rhombohedral Hg6(PF6)Te4F3 [R3] was studied in an independent-particle absorption spectrum (r²SCAN, shifted to HSE06's gap), where its optical birefringence at 589 nm equals 0.015, its real part of the complex refractive index at 589 nm equals 2.12 and its theoretical optical absorption edge minus bandgap equals 0.23 eV. tetragonal SrMg2MoN4 [I-42m] was studied in an independent-particle absorption spectrum (r²SCAN, shifted to HSE06's gap), where its optical birefringence at 589 nm equals 0.017, its real part of the complex refractive index at 589 nm equals 2.49 and its theoretical optical absorption edge minus bandgap equals 0.05 eV. Within an independent-particle absorption spectrum (r²SCAN+rVV10, shifted to HSE06's gap), orthorhombic K2CuGaP2 [Pnma] is found to have an optical birefringence at 589 nm of 1.767, a real part of the complex refractive index at 589 nm of 3.54 and a theoretical optical absorption edge minus bandgap of 0.61 eV. Zn4Ge3Mo3O16 [Pmc21] was studied in an independent-particle absorption spectrum (r²SCAN, shifted to HSE06's gap), where its optical birefringence at 589 nm equals 0.400, its real part of the complex refractive index at 589 nm equals 2.38 and its theoretical optical absorption edge minus bandgap equals 0.02 eV.